Computed values

optB88-vdW run on Ti2TaNbCo4Al4 (space group Cm), -3% biaxial strain in the (001) plane finished: mean density of states in a window of roughly ±0.4 eV centred on EF = 0.615 states/eV per atom
r²SCAN+D3(BJ) run on Mo1 S8 V2 W1 (space group Pmm2) finished: mean density of states in a window of roughly ±0.4 eV centred on EF = 0.464 states/eV per atom
PBEsol run on Ba6 Mn1 Ni1 (space group P-31c) (remark: not the ground state) finished: mean density of states in a window of roughly ±0.4 eV centred on EF = 1.178 states/eV per atom, spin polarization near EF = -24.56 %, Hill shear modulus = 7.12 GPa, polycrystalline Young's modulus (Hill) = 17.62 GPa, elastic stiffness constant C11 = 20.48 GPa, elastic stiffness constant C12 = 5.81 GPa
BEEF-vdW run on Ti7In4 (space group R-3m), +1% uniaxial strain along [0001] finished: mean density of states in a window of roughly ±0.4 eV centred on EF = 1.312 states/eV per atom, spin polarization near EF = -6.29 %
r2SCAN run on Bi1 Ga1 Te2 (space group P-1) finished: mean density of states in a window of roughly ±0.4 eV centred on EF = 0.318 states/eV per atom
SOGGA11 run on Ga3 In4 N6 Sb1 (space group R3m) finished: mean density of states in a window of roughly ±0.4 eV centred on EF = 0.102 states/eV per atom
LDA (VWN) run on Mg2 Mo4 Ni1 Rh5 (space group I4/mmm) finished: mean density of states in a window of roughly ±0.4 eV centred on EF = 0.687 states/eV per atom
HSE06 run on C8 Nb1 Si2 Ti4 V1 (space group Pm) finished: mean density of states in a window of roughly ±0.4 eV centred on EF = 0.214 states/eV per atom